Simulation summary

At the harmonic transition-state theory on rev-vdW-DF2 level, the reaction SiN(C(CH3)(NCH(CH3)2))(CH(CH3)2)* → iPr-amd* + Si* on Ni/Si-terminated NiSi(010) (axes b < a < c) (iPr-amd: N,N'-diisopropylacetamidinate) (remark: this method missed its lab check on barriers; the surface itself rearranges) shows a log10 kf(200 °C) in s⁻¹ of 7.0, a log10 kf(300 °C) in s⁻¹ of 7.9, a log10 kf(400 °C) in s⁻¹ of 8.5 and a 300 °C reverse rate constant per site at unit coverages, log10(k/s⁻¹) of 5.7.